First-principles data

r2SCAN run on SrPd2Sb2 (P4/nmm), single copper impurity atom (remark: it replaces Pd) finished: heat of solution at saturation = 0.05 eV, change of volume = -2.1 Å³ per solute atom
r2SCAN run on orthorhombic NiGe, single chromium impurity atom (remark: it replaces Ni) finished: heat of solution at saturation = 0.66 eV, change of volume = 4.5 Å³ per solute atom, solute moment = 2.5 μB
r2SCAN run on Ti3Sb (Pm-3n), single manganese impurity atom (remark: it replaces Sb) finished: heat of solution at saturation = -0.06 eV, change of volume = -3.4 Å³ per solute atom, solute moment = -3.4 μB
r2SCAN run on V8N (P42/mnm), single silicon impurity atom (remark: it replaces V) finished: heat of solution at saturation = 0.57 eV, change of volume = -1.5 Å³ per solute atom
r2SCAN run on CaZnGe (P63/mmc), single phosphorus impurity atom (remark: it replaces Ge) finished: heat of solution at saturation = 0.59 eV, change of volume = -6.9 Å³ per solute atom
r2SCAN run on TiTaC2 (P4/mmm), single rhodium impurity atom (remark: it replaces Ti) finished: heat of solution at saturation = 2.63 eV, change of volume = 0.4 Å³ per solute atom
r2SCAN run on SmRhSn (P-62m), single bismuth impurity atom (remark: it replaces Sn) finished: heat of solution at saturation = 0.07 eV, change of volume = 3.5 Å³ per solute atom
r2SCAN run on B82-Zr2Al (P63/mmc), single molybdenum impurity atom (remark: it replaces Zr) finished: heat of solution at saturation = 0.77 eV, change of volume = -9.6 Å³ per solute atom
r2SCAN run on Nb4CuSi (P4/mcc), single yttrium impurity atom (remark: it replaces Nb) finished: heat of solution at saturation = 2.07 eV, change of volume = 8.4 Å³ per solute atom
r2SCAN run on VNiP (Pnma), single aluminum impurity atom (remark: it replaces P) finished: heat of solution at saturation = 1.01 eV, change of volume = 3.6 Å³ per solute atom
r2SCAN run on Y5Pd2In4 (Pbam), single arsenic impurity atom (remark: it replaces In) finished: heat of solution at saturation = 1.41 eV, change of volume = -7.0 Å³ per solute atom
r2SCAN run on Mo5Ge3 (I4/mcm), single calcium impurity atom (remark: it replaces Mo) finished: heat of solution at saturation = 1.93 eV, change of volume = 8.2 Å³ per solute atom
r2SCAN run on Y3Ag2Al7 (R-3m), dilute Cu solute (remark: it replaces Ag) finished: heat of solution at saturation = 0.13 eV, change of volume = -6.1 Å³ per solute atom
r2SCAN run on TiVMn2 (P4/mmm), single aluminum impurity atom (remark: it replaces V) finished: heat of solution at saturation = 0.16 eV, change of volume = 5.5 Å³ per solute atom
r2SCAN run on Co23B6 (Fm-3m), single silicon impurity atom (remark: it replaces Co) finished: heat of solution at saturation = -0.01 eV, change of volume = -1.6 Å³ per solute atom
r2SCAN run on Ti3B4 (Immm), dilute Ba solute on Ti's site finished: heat of solution at saturation = 7.62 eV, change of volume = 9.9 Å³ per solute atom
r2SCAN run on eta2-CuAl (C2/m), dilute Bi solute (remark: it replaces Al) finished: heat of solution at saturation = 1.85 eV, change of volume = 13.8 Å³ per solute atom
r2SCAN run on MnB (Cmcm), single copper impurity atom (remark: it replaces Mn) finished: heat of solution at saturation = 1.01 eV, change of volume = 0.6 Å³ per solute atom
r2SCAN run on hexagonal WC (P-6m2), single zinc impurity atom (remark: it replaces W) finished: heat of solution at saturation = 4.39 eV, change of volume = 0.3 Å³ per solute atom
r2SCAN run on Ti3NbN4 (Pm-3m), dilute O solute on N's site finished: heat of solution at saturation = 0.25 eV, change of volume = 1.3 Å³ per solute atom
r2SCAN run on chalcopyrite CuInSe2 (I-42d), single platinum impurity atom (remark: it replaces In) finished: heat of solution at saturation = 1.50 eV, change of volume = -13.1 Å³ per solute atom, solute moment = 0.5 μB
r2SCAN run on Mn3Al9Si (P63/mmc), dilute Rh solute (remark: it replaces Mn) finished: heat of solution at saturation = 0.42 eV, change of volume = 2.8 Å³ per solute atom
r2SCAN run on ErPdAs (Pnma), single platinum impurity atom (remark: it replaces Pd) finished: heat of solution at saturation = 0.23 eV, change of volume = -0.2 Å³ per solute atom
r2SCAN run on Mo2C (Pbcn), single palladium impurity atom (remark: it replaces Mo) finished: heat of solution at saturation = 1.49 eV, change of volume = 0.6 Å³ per solute atom